Calculated properties

Within GGA-PBEsol, CdZn7O8 (Amm2, No. 38) (same cell size and shape as MgZn7O8) is found to have an average electron effective mass of 0.09 m₀.
lithium gallium disulfide (P21, No. 4) was studied in GGA-PBE, where its average electron effective mass equals 0.39 m₀.
β-trisilicon tetranitride (P63/m, No. 176) was studied in GGA-PBE, where its average electron effective mass equals 0.50 m₀. As measured, Si3N4 (amorphous) has an electron mass of 0.5 m_e (film, approximate value).
Within r²SCAN+D3(BJ), Zn2SnSiO6 (R3, No. 146) is found to have an average electron effective mass of 0.29 m₀.
Within r²SCAN, scandium orthotantalate (Pnc2, No. 30) is found to have an average electron effective mass of 1.52 m₀.
GeSi4C5 (P3m1, No. 156) (same cell size and shape as SnSi4C5) was studied in GFN1-xTB (tight binding), where its average electron effective mass equals 0.54 m₀.
ScLuAl2S6 (P21/c, No. 14) was studied in GGA-PBEsol, where its average electron effective mass equals 1.38 m₀.
Within GGA-PBE, Ge2ZrHfO6 (Amm2, No. 38) is found to have an average electron effective mass of 0.59 m₀.
ZnIn2TiN4 (P-6m2, No. 187) was studied in GGA-PBEsol, where its average electron effective mass equals 0.09 m₀.
Na4BaS2Br2 (P4/mmm, No. 123) was studied in PW91, where its average electron effective mass equals 0.34 m₀.
Within GGA-PBEsol, NaSbS3 (R3c, No. 161) is found to have an average electron effective mass of 0.40 m₀.
Within GGA-PBEsol, rutile germanium oxide (P42/mnm, No. 136) is found to have an average electron effective mass of 0.23 m₀.